DFT results

When a C atom (bonded to 2 H, O and C; one of 4 alike) of intact adsorbed Si(OEt)4 on CoSi₂(111) (bare, Si-Co-Si termination) (adsorption density 0.91 nm⁻²) is calculated with RPBE ΔSCF on r²SCAN+rVV10 geometries (remark: not checked against measurements), the core-level C 1s binding-energy shift (relative to C bonded to 2 H, O and C in gaseous Si(OEt)4, after adding the adsorbate-free surface's work function) is -0.48 eV.

We ran optB88-vdW//rev-vdW-DF2 on cyclo[CH(SiH3)CHCHCHCH] adsorbed on Ni/Si-terminated NiSi(111) (remark: the same calculation in rev-vdW-DF2 missed its lab check) and found that its binding energy to the surface (negative if bound) is -1.74 eV and its ΔE_form with SiH₄, CH₄ and H₂ gases as the energy reference is 4.22 eV.

We ran r²SCAN+rVV10 on the reaction Ru(chd)(CO)3 → C9H7O3Ru* + H* (by C-H scission; Ru(chd)(CO)3 = tricarbonyl(1,3-cyclohexadiene)ruthenium) on bare W(110) surface (simulation cell cross-section 1.13 nm²) (remark: this method missed its lab check on barriers) and found that its activation barrier from the adsorbed state is 1.75 eV and its transition-state level, with the zero of energy at the separated reactants is -4.01 eV.

We ran ωB97M-V//PBE0-D3(BJ) on the gas-phase reaction CrO2Cl2 + H2O → CrO2Cl(OH) + HCl (remark: not checked against measurements; the barrier from the reactants' complex may be much higher) and found that its one-step barrier height in enthalpy at 298 K with respect to the free reactants is 80.0 kJ mol⁻¹, its one-step free-energy barrier at T = 298 K and p = 1 bar, measured from the isolated reactants is 122 kJ mol⁻¹, its one-step free-energy barrier at T = 500 K and p = 1 bar, measured from the isolated reactants is 152 kJ mol⁻¹ and its one-step free-energy barrier at T = 700 K and p = 1 bar, measured from the isolated reactants is 181 kJ mol⁻¹.

When atomic H adsorbed on Si-terminated tetragonal MoSi2(112) precovered with 9.7 Si per nm² (1.24 nm² cell) is calculated with rev-vdW-DF2 (remark: the surface itself rearranges; the layer has a lower arrangement that the search missed), the nearest surface Si distance from adsorbate H is 1.50 Å.

We ran r²SCAN-D4//ωB97X-D3(BJ) on the gas-phase DEA channel AlCl(OH) + e⁻ → AlCl⁻ + OH (remark: not checked against measurements) and found that its minimum energy thermochemically required for the reaction at 0 K is 3.30 eV.

When the reaction Hf(NMe2)4 → C8H23HfN4* + H* (by C-H scission; Hf(NMe2)4 = tetrakis(dimethylamido)hafnium) at a full inhibitor layer of (dimethylamino)dimethyl(octyl)silane (bound by SiMe2(nOct)(NMe2) → SiC12H28N* + ½ H2; 1.3 per nm²), less one molecule per cell, on bare Cu(111) surface (simulation cell cross-section 1.48 nm²) is calculated with r²SCAN+rVV10, the TS bond length of the reacting C–H pair is 1.84 Å, the TS bond length of the reacting H–Cu pair is 1.83 Å and the TS bond length of the reacting C–Cu pair is 3.01 Å.

We ran r²SCAN-D4//ωB97X-D3(BJ) on the reaction CClBr₂I(g) + e⁻ → CBr₂I⁺(g) + Cl(g) + 2e⁻ and found that its minimum energy thermochemically required for the reaction at 0 K is 10.34 eV.

We ran harmonic transition-state theory on RPBE//rev-vdW-DF2 on the bond scission of adsorbed COOH that gives CO₂* and H* on molybdenum (111) and found that its 200 °C forward rate constant, log10(k/s⁻¹) is 8.8, its 300 °C forward rate constant, log10(k/s⁻¹) is 9.5, its 400 °C forward rate constant, log10(k/s⁻¹) is 10.0 and its log10 of the reverse reaction rate per site in s⁻¹ at unit coverages and 300 °C is -1.0.

When Ge-H hydrolysis of GeH(GeH₃)(OH)-H by H2O (Ge cluster model, aqueous) (direct mechanism in pure water, no adduct, 3 extra explicit H2O) is calculated with LC-ωPBE-D3(BJ)/SMD//B3LYP-D4 (remark: this method missed its lab check; the change with temperature is unreliable; ωB97M-V's barriers for Ge and SiGe are far above those from measured etch rates), the log10 of the reaction rate per bond in 1/s from the Eyring equation for pure water at 80 °C is -12.6 and the log10 of the reaction rate per bond in 1/s from the Eyring equation for pure water at 160 °C is -9.5.

We ran DD-PBE0 on an O vacancy in amorphous InGaZnO4 of low density (5.24 g/cm³) (168-atom sample no. 2) (remark: a learned potential made the glass; not checked against measurements) and found that its long-range diffusion barrier relative to the most stable site, q = +2 is 1.53 eV.

We ran PBEsol ΔSCF on HSE06 geometries on an O atom (bonded to 1 Si at 1.61 Å and 1 Al at 1.74 Å with an angle of 168°; 3.3 Å from the defect's centre; 1.2 Å into the amorphous Al2O3 from the interface) at a Si dangling bond (backed by three Si) (charge 0; spin moment 1 μB; 0.6 Å into the Si from the interface) in a stack of Al₂O₃/Si(001) interface (remark: atoms' shifts narrowly missed their lab check; one small model of the interface; the mean of any spin-split line) and found that its O 1s chemical shift from the average binding energy in the bulk-like region of the amorphous Al₂O₃ in the absence of the defect is -1.07 eV.

We ran r2SCAN on an O atom (bonded to 2 In, 1 Ga and 1 Zn; 3.86 Å from the defect) at interstitial H (charge -1; as H on metal; nearest metals Zn at 1.7 Å, Zn at 1.7 Å, Zn at 2.7 Å, In at 2.9 Å and Zn at 3.0 Å) in amorphous In-Ga-Zn oxide (In:Ga:Zn = 1:1:2) (remark: not checked against measurements; a learned potential made the glass; usually not the lowest form at this charge; without the cell's charged background, about 0.2 eV higher per unit of positive charge; with the core hole its sign may differ) and found that its O 1s binding energy shift without final-state effects, relative to the O average in the defect-free film is 0.06 eV and its initial-state contribution to the O 1s binding energy shift, referenced to the same atom with no defect present is -0.04 eV.

When the B–C complex (B_Si–Cᵢ) in silicon (Si) (charge +1, C3v symmetry, local vibrational mode: the 2nd highest of 2) is calculated with HSE06 at r²SCAN's lattice (remark: the structure may be metastable in r2SCAN), the harmonic vibrational frequency (64-site supercell, single k-point) is 621 cm⁻¹.

When the homogeneous gas reaction TiBr₄ + CH₃ → TiBr₃ + CH₃Br (abstraction route) is calculated with transition-state theory with Eckart tunneling on ωB97M-V//ωB97X-D3(BJ) (remark: not checked against measurements), the log₁₀ of the rate coefficient in cm³ molecule⁻¹ s⁻¹ at 100 °C in the high-pressure limit is -16.2, the log₁₀ of the rate coefficient in cm³ molecule⁻¹ s⁻¹ at 200 °C in the high-pressure limit is -15.3, the log₁₀ of the rate coefficient in cm³ molecule⁻¹ s⁻¹ at 300 °C in the high-pressure limit is -14.7 and the log₁₀ of the rate coefficient in cm³ molecule⁻¹ s⁻¹ at 400 °C in the high-pressure limit is -14.2.

When the gas-phase reaction Hf(CF3)(NMe2)3 → Hf(CF3)(NMe2)2 + NMe2 is calculated with a collision-limit estimate on ωB97M(2)//PBE0-D3(BJ) (remark: not checked against measurements; a species has a lower, rearranged form), the log10 k∞ (s⁻¹), upper bound, 200 °C is -26.4, the log10 k∞ (s⁻¹), upper bound, 300 °C is -18.3 and the log10 k∞ (s⁻¹), upper bound, 400 °C is -12.5.

When gaseous Hf(NMe2)2 (name: bis(dimethylamido)hafnium) is calculated with binary-encounter-Bethe (BEB) theory on Hartree-Fock orbitals with an ωB97M-V threshold (remark: not checked against measurements; Hartree-Fock's electronic state may differ from DFT's), the maximum total ionisation cross section by electron impact is 21.1 Å² and the electron impact energy at maximum σ_ion is 68 eV.

When the reaction [C4H9O3P]H* + HfCl4 → [C4H9O3P]HfCl3* + HCl at a full inhibitor layer of butylphosphonic acid (bound by BuPO3H2 + OH* → PC4H10O3* + H2O; 3.4 per nm²) on amorphous SiO2 with 4.1 OH per nm² (1.45 nm² cell) is calculated with optB88-vdW//r²SCAN+rVV10 (remark: not checked against measurements; an unconfirmed saddle; one patch of a glass that a learned potential made; the slab has a lower form), the transition-state level, with the zero of energy at the separated reactants is -1.16 eV and the activation barrier from the adsorbed state is 0.80 eV.

We ran transition-state theory on optB88-vdW//r²SCAN+rVV10 on the reaction [C6H6N]* + Ru(C6H6)(chd) → [C6H6N]Ru(C6H6)* + chd (Ru(C6H6)(chd) = (benzene)(1,3-cyclohexadiene)ruthenium) at a full inhibitor layer of aniline (bound by aniline → C6H6N* + ½ H2; 1.9 per nm²) on bare Ru(0001) surface (supercell area 1.57 nm², p_gas = 10 Pa) (remark: not checked against measurements; a spectator ligand has slipped on or left its metal; from a constrained structure, not a true saddle; the true top may be higher; with estimated vibrations) and found that its base-10 logarithm of the per-site net rate in s⁻¹ at 150 °C, assuming no competing reactions is -5.1, its base-10 logarithm of the per-site net rate in s⁻¹ at 250 °C, assuming no competing reactions is -4.4 and its base-10 logarithm of the per-site net rate in s⁻¹ at 350 °C, assuming no competing reactions is -3.8.

When the removal of one surface atom as H2O(g) on bixbyite-type In₂O₃(111) with 3.4 HCl per nm² adsorbed on the clean surface (1.78 nm^2 surface supercell) is calculated with HSE06//r²SCAN+rVV10 (remark: not checked against measurements; an upper bound), the energy of removal at the most favourable site found, using surface ligands where any are needed is 0.66 eV.

We ran r²SCAN+rVV10 on AlEt3 adsorbed on β-Si3N4(0001) with 6.0 F and 6.0 NH per nm² (coverage 0.67 per nm², reacted: split into AlC4H10F (with F from the surface, on F) and C2H5 (on Si), 1 Al-C bond opened) (remark: not checked against measurements; counts from the monomer, though the vapour can be largely dimers; other products may be lower) and found that its ΔE_ads, reactive, from the gas phase (exothermic < 0) is -1.29 eV.

When interstitial H (charge +1; 6.0 Å into the amorphous InGaZnO4 from the interface; nearest its centre are H at 0.0 Å, O at 1.0 Å and O at 1.9 Å) in a stack of amorphous SiO2 on amorphous InGaZnO4 is calculated with PBEsol on HSE06 geometries (remark: atoms' shifts narrowly missed their lab check; one small model of the interface), the defect-induced initial-state O 1s core-level shift for one atom 1.0 Å from the defect center is 1.15 eV, the defect-induced initial-state O 1s core-level shift for one atom 1.9 Å from the defect center is 0.44 eV, the defect-induced chemical shift of the zinc 2p binding energy (initial state, one atom, lower-valued of 2 environments at 2.4 Å from the defect centre) is 0.24 eV, the defect-induced Zn 2p XPS binding energy shift in the initial-state approximation for the one atom of the higher-valued of 2 types located 2.4 Å from the center of the defect is 0.47 eV, the defect-induced initial-state In 3d core-level shift for one atom 2.5 Å from the defect center is 0.34 eV and the defect-induced initial-state O 1s core-level shift for one atom 2.6 Å from the defect center is 0.36 eV.

When Si-doped InP (F-43m, 7.3×10²⁰ cm⁻³, 3.7% of P sites substituted) (ordered neutral dopants, r2SCAN+rVV10 lattice parameters of the pristine host, spin-orbit coupling neglected) is calculated with LAK on r²SCAN geometries (remark: not checked against measurements), the band velocity at the Fermi surface normalized to the undoped band's (corrected for the dopant array's band folding) is 0.97, the unfolded-band spectral weight at kF is 71 %, the fraction of the band's weight on silicon at the Fermi surface is 11 % and the replaced-atom character of the undoped band at the Fermi surface is 2.7 %.

When the reaction O-H* + HfCl4 → O-HfCl3* + HCl at a full inhibitor layer of acetylacetone (enol) (bound by Hacac + OH* → C5H7O2* + H2O; 2.5 per nm²), less one molecule per cell, on model Ru native oxide: disordered RuO₂ overlayer on Ru(0001), 3.8 OH per nm² (simulation cell cross-section 1.57 nm²) is calculated with r²SCAN+rVV10 (remark: an unconfirmed saddle; one patch of a glass that a learned potential made), the TS bond length of the reacting H–Cl pair is 1.30 Å, the TS bond length of the reacting Hf–O pair is 2.05 Å, the TS bond length of the reacting O–H pair is 2.14 Å and the TS bond length of the reacting Hf–Cl pair is 4.40 Å.